amorphous Ga2O3, Ga atom (bonded to 6 O; 2.71 Å from the defect) at interstitial H (charge +1; as a hydroxyl; nearest metals Ga at 2.3 Å, Ga at 2.4 Å, Ga at 2.7 Å, Ga at 2.7 Å and Ga at 3.0 Å); DFT (r2SCAN) (remark: not checked against measurements; a learned potential made the glass; without the cell's charged background, about 0.2 eV higher per unit of positive charge; with the core hole its sign may differ); initial-state Ga 1s binding-energy shift (relative to its element's mean in the defect-free film) 0.10 eV; initial-state Ga 1s binding-energy shift (relative to the same atom without the defect) 0.45 eV
amorphous Ga-Zn oxide (Ga:Zn = 2:1), Ga atom (bonded to 4 O; 3.51 Å from the defect) at interstitial H (charge -1; as a hydroxyl; nearest metals Zn at 2.3 Å, Ga at 2.5 Å, Ga at 3.1 Å, Zn at 3.4 Å and Ga at 3.4 Å); DFT (r2SCAN) (remark: not checked against measurements; a learned potential made the glass; metals trap two of the electrons; without the cell's charged background, about 0.2 eV higher per unit of positive charge; with the core hole its sign may differ); initial-state Ga 1s binding-energy shift (relative to its element's mean in the defect-free film) -0.49 eV; initial-state Ga 1s binding-energy shift (relative to the same atom without the defect) -0.13 eV
a-InGaO (In:Ga = 1:5), Ga atom (bonded to 4 O; 2.85 Å from the defect) at interstitial H (charge +1; as a hydroxyl; nearest metals Ga at 2.3 Å, Ga at 2.6 Å, Ga at 2.8 Å, Ga at 2.8 Å and Ga at 2.8 Å); DFT (r2SCAN) (remark: not checked against measurements; a learned potential made the glass; without the cell's charged background, about 0.2 eV higher per unit of positive charge; with the core hole its sign may differ); initial-state Ga 1s binding-energy shift (relative to its element's mean in the defect-free film) 0.32 eV; initial-state Ga 1s binding-energy shift (relative to the same atom without the defect) -0.03 eV
amorphous Ga-Zn oxide (Ga:Zn = 5:1), Ga atom (bonded to 5 O; 3.93 Å from the defect) at an O vacancy (charge +2; the missing O was bonded to 2 Ga and 1 Zn; nearest metals Ga at 2.0 Å, Ga at 2.1 Å, Zn at 2.5 Å, Ga at 3.6 Å and Zn at 3.7 Å); DFT (r2SCAN) (remark: not checked against measurements; a learned potential made the glass; without the cell's charged background, about 0.2 eV higher per unit of positive charge; with the core hole its sign may differ); initial-state Ga 1s binding-energy shift (relative to its element's mean in the defect-free film) 0.40 eV; initial-state Ga 1s binding-energy shift (relative to the same atom without the defect) 0.37 eV
amorphous InGaZnO_x (In/Ga/Zn molar ratio 3/2/1), Ga atom (bonded to 5 O; 3.32 Å from the defect) at an O vacancy holding one H (charge -1; as H on metal; the missing O was bonded to 2 In and 1 Ga; nearest metals Ga at 1.7 Å, In at 1.8 Å, In at 2.2 Å, Ga at 3.1 Å and Ga at 3.4 Å); DFT (r2SCAN) (remark: not checked against measurements; a learned potential made the glass; it may ionize in a larger cell; metals trap two of the electrons, and in HSE06 such forms are almost never as stable as charge +1; without the cell's charged background, about 0.2 eV higher per unit of positive charge; with the core hole its sign may differ); initial-state Ga 1s binding-energy shift (relative to its element's mean in the defect-free film) 0.07 eV; initial-state Ga 1s binding-energy shift (relative to the same atom without the defect) -0.05 eV
amorphous In-Ga-Zn oxide (In:Ga:Zn = 1:4:1), Ga atom (bonded to 4 O; 3.89 Å from the defect) at interstitial H (charge -1; as a hydroxyl; nearest metals Zn at 2.4 Å, Ga at 2.4 Å, Ga at 2.4 Å, Ga at 2.5 Å and Ga at 2.7 Å); DFT (r2SCAN) (remark: not checked against measurements; a learned potential made the glass; metals trap two of the electrons, and in HSE06 such forms are almost never as stable as charge +1; includes a lasting rearrangement of the glass; without the cell's charged background, about 0.2 eV higher per unit of positive charge; with the core hole its sign may differ); initial-state Ga 1s binding-energy shift (relative to its element's mean in the defect-free film) 0.10 eV; initial-state Ga 1s binding-energy shift (relative to the same atom without the defect) -0.10 eV
a-InGaO (In:Ga = 1:2), Ga atom (bonded to 4 O; to 5 O without the defect; 2.03 Å from the defect) at an O vacancy (charge +2; the missing O was bonded to 1 In and 2 Ga; nearest metals Ga at 2.0 Å, Ga at 2.1 Å, In at 2.2 Å, Ga at 3.3 Å and Ga at 3.5 Å); DFT (r2SCAN) (remark: not checked against measurements; a learned potential made the glass; without the cell's charged background, about 0.2 eV higher per unit of positive charge; with the core hole its sign may differ); initial-state Ga 1s binding-energy shift (relative to its element's mean in the defect-free film) 0.57 eV; initial-state Ga 1s binding-energy shift (relative to the same atom without the defect) 0.62 eV
amorphous In-Ga-Zn oxide (In:Ga:Zn = 2:3:1), Ga atom (with a share of the trapped electrons; neighbours O at 1.90, 1.97, 1.97 and 2.00 Å; nearest metal Ga at 2.91 Å; 1.83 Å from the defect) at an O vacancy (charge 0; the missing O was bonded to 1 In and 2 Ga; nearest metals In at 1.6 Å, Ga at 1.8 Å, Ga at 2.1 Å, In at 2.9 Å and In at 3.6 Å); DFT (r2SCAN) (remark: not checked against measurements; a learned potential made the glass; with the core hole its sign may differ); initial-state Ga 1s binding-energy shift (relative to its element's mean in the defect-free film) 0.32 eV; initial-state Ga 1s binding-energy shift (relative to the same atom without the defect) 0.34 eV